K2B2S7 in C2/c, at 300 K | r2SCAN meta-GGA | frequency below which heat is carried (50%): 36 cm-1 | frequency below which heat is carried (90%): 163 cm-1